Compound; Case; Functional; Remark; k_t² [%]
wurtzite-structure GaN containing 25 at.% zinc and 25 at.% titanium relative to total cations; zero external stress, random alloy modelled by one Ga24Zn12Ti12N48 SQS; r²SCAN+rVV10; not checked against measurements; 3.0
wurtzite GaN with Li on 8.33% of the cation sites and Hf on 16.7% of the cation sites; stress-free, one quasi-random Ga36Hf8Li4N48 cell; LDA; not checked against measurements; 9.0
wurtzite AlN with 50% In on the cation sublattice; zero external stress, random alloy modelled by one Al24In24N48 SQS; LDA; the same calculation in r2SCAN+rVV10 missed its lab check; 5.4
wurtzite GaN with Dy on 4.17% of the cation sites; stress-free, one quasi-random Ga46Dy2N48 cell; PBEsol; not checked against measurements; 2.0
wurtzite GaN with Mg on 4.17% of the cation sites and O on 4.17% of the anion sites; stress-free, one quasi-random Ga46Mg2N46O2 cell; LDA; not checked against measurements; 2.0
wurtzite-structure AlN with an overall cation-site Sc fraction of 33.3% and the dopants placed only in every other basal plane; unstrained Al32Sc16N48 supercell; LDA; the same calculation in r2SCAN+rVV10 missed its lab check; 17.2
wurtzite-structure AlN containing 4.17 at.% zinc and 2.08 at.% vanadium relative to total cations; zero external stress, random alloy modelled by one Al45Zn2VN48 SQS; r²SCAN+rVV10; this method missed its lab check; 6.5
wurtzite GaN with Ca on 4.17% of the cation sites and Hf on 4.17% of the cation sites; stress-free, one quasi-random Ga44Ca2Hf2N48 cell; PBEsol; not checked against measurements; 2.6
wurtzite AlN with Mg on 8.33% of the cation sites and Hf on 8.33% of the cation sites; (0001) film at -2% biaxial strain, one quasi-random Al40Mg4Hf4N48 cell; r²SCAN; the same calculation in r2SCAN+rVV10 missed its lab check; 5.9
wurtzite AlN with Lu on 8.33% of the cation sites; (0001) film at 0% biaxial strain, one quasi-random Al44Lu4N48 cell; r²SCAN; the same calculation in r2SCAN+rVV10 missed its lab check; 8.6
wurtzite-structure GaN containing 16.7 at.% zinc and 16.7 at.% hafnium relative to total cations; (0001) film, +2% biaxial strain, one Ga32Zn8Hf8N48 SQS; LDA; not checked against measurements; 15.0
wurtzite-structure GaN containing 4.17 at.% lithium and 8.33 at.% silicon relative to total cations; zero external stress, random alloy modelled by one Ga42Si4Li2N48 SQS; HSE06; not checked against measurements; 1.7
wurtzite GaN with Sc on 8.33% of the cation sites; (0001) film at +2% biaxial strain, one quasi-random Ga44Sc4N48 cell; r²SCAN+rVV10; not checked against measurements; 5.3
wurtzite GaN with 33.3% La on the cation sublattice; (0001) film, -2% biaxial strain, one Ga32La16N48 SQS; r²SCAN+rVV10; "not checked against measurements; functionals disagree widely"; 0.2
wurtzite Al0.67Sc0.33N with substitutional Ti (8.33% of cations) and substitutional C (8.33% of anions); zero external stress, random alloy modelled by one Al28Sc16Ti4C4N44 SQS; r²SCAN+rVV10; this method missed its lab check; 24.8
wurtzite-structure GaN containing 8.33 at.% calcium and 8.33 at.% hafnium relative to total cations; (0001) film, +2% biaxial strain, one Ga40Ca4Hf4N48 SQS; PBEsol; not checked against measurements; 6.9